[r²SCAN] interstitial hydrogen in amorphous indium tantalum oxide (In:Ta = 5:1), charge +1 (hydroxyl), O–In bond lengths 2.16, 2.20 and 2.35 Å, H to next O 1.54 Å (remark: a learned potential made the glass; this method's wavenumbers just missed their lab check): harmonic wavenumber of the O–H stretching mode = 2726 1/cm, O-H bond length = 1.014 Å, Bader charge on H = 0.63 e
[HISS] 4H-carborundum (P6₃mc), H-O pair (Hᵢ–Oᵢ), total magnetization (μB): 1 for q = 0, 0 for q = -1, metastable minimum for q = -1 (remark: one charge is never the lowest (negative U); such values missed their lab check): vertical photoionization energy for electron emission from charge state -1 = 0.93 eV, vertical transition energy for radiative hole capture, initial charge state -1 = 2.75 eV
[r²SCAN] cation-codoped polar orthorhombic Hf₀.₅Zr₀.₅O₂ containing Sc (9.38% of cation sites) and V (9.38% of cation sites), cell relaxed to zero stress, single Hf₁₃Zr₁₃Sc₃V₃O₆₄ SQS, lowest-energy polarization inversion path found with no imposed uniformity, 32 f.u. (remark: not checked against measurements): activation barrier for ferroelectric switching = 11.3 meV per formula unit
[HSE06-D3(BJ)//r2SCAN+rVV10] GaSb (110) surface, otherwise clean, reaction AsH2C(CH3)3(g) + CH3* → AsHC(CH3)3* + CH4(g) (exchange with a surface group; the molecule's H atom bonds to the surface group's C atom, and the rest of the molecule stays on the surface) at a surface Ga atom, H adsorbed on a neighbouring Sb atom, 1.58 nm² slab cell (remark: not checked against measurements): adsorption energy before reaction, E(adsorbed) − E(separated) = -1.33 eV, ΔE_rxn from the separated reactants to the separated products = -1.10 eV, reaction energy ΔE, separated reactants → adsorbed products (before desorption) = -1.36 eV, energy needed to release the adsorbed product into the gas phase = 0.25 eV
[rev-vdW-DF2] CH₄ adsorbed on the Si-terminated NbSi₂(10-12) surface pre-covered by 3.9 Cl nm⁻², supercell area of 1.53 nm²: Bader charge on the adsorbate (net) = -0.02 e, adsorption-induced work function change = -0.02 eV, maximum harmonic vibrational wavenumber of the adsorbate = 3052 1/cm
[optB88-vdW//rev-vdW-DF2] elementary step CH₃OH* + * → CH₃* + OH* on Al-terminated NiAl(100) (remark: not checked against measurements): energy of reaction with all species adsorbed separately = -2.39 eV
[r2SCAN+rVV10] silicon (001) (clean, 2x1 reconstruction), band of the bend of GeH bonded to three Si (2 modes per cell) at the reacting site after the step SiH4(g) → SiH3* + H* (at neighbouring atoms of two dimers in one row (bare Ge and bare Ge)), 2.4 nm² surface cell (remark: not checked against measurements; the product may have lower forms): absolute IR intensity A per cell (E-field perpendicular to the surface) = 0.0 km/mol
[RPBE//rev-vdW-DF2] CH₃CCH* → CH₃CC* + H* on D0₂₃-ZrAl₃(110), Al-terminated (remark: not checked against measurements): energy of reaction with all species adsorbed separately = 0.81 eV
[optB86b-vdW on r2SCAN geometries] Ru2Al3 (I4/mmm), Cr on Al's site, the lowest of the inequivalent sites, rich limits set by the pure elements or spontaneous vacancies, ignoring other compounds (remark: not checked against measurements): solution energy of Cr under Ru-rich conditions, relative to bulk Cr = 0.52 eV, solution energy of Cr under Al-rich conditions, relative to bulk Cr = 1.64 eV
[r²SCAN] iridium (Fm-3m), freestanding 3.11-nm-thick (111)-oriented thin film, slab of 14 atomic layers, ordered N adlayer (7.8 atoms/nm²) on the top surface, 300 K, transport along [10-1] (remark: not checked against measurements; the adsorbed layer is unstable against desorbing as molecules): width-normalized ballistic conductance = 59.2 G₀/nm, specific ballistic conductance G_b/A = 1.47 ×10¹⁵ S/m², ratio of ballistic conductance per cross-sectional area to that of the bulk = 0.734, σ/σ_bulk (same constant τ) = 0.539, ballistic conductance normalised by that of the bare film for the same transport direction = 0.839
[PBEsol on r2SCAN geometries] tungsten(IV) selenide, lattice Se atom given an initial recoil energy, 2H phase, W coordination 3, 150 atoms, 0 K, r2SCAN+rVV10 a and c, Miller-Bravais recoil direction [-1 0.04 0.96 0.42], 4° from the nearest bond, impact parameter 0.2 Å relative to the W atom 2.5 Å ahead, one trajectory, recoil energy 35.7 eV (remark: not checked against measurements): trajectory maximum of E_pot − E_pot(perfect crystal) = 25.12 eV
[LDA on r2SCAN+rVV10 geometries] free-standing (001) slab of monoclinic (P21/c) Hf₀.₅Zr₀.₅O₂ with 6 cation layers, Hf and Zr in alternate planes, 2×1 cell, bare, doped with 2 Nd for Hf and 1 O vacancy per 53 Å² cell, dopants in the second cation layer at the face with the lower vacuum level before doping (remark: the same calculation in r2SCAN+rVV10 missed its lab check; the doped film is only metastable; includes a move of the O vacancy to the surface): Nd dopant segregation energy from the center of the film (negative favors segregation) = 0.039 eV per Nd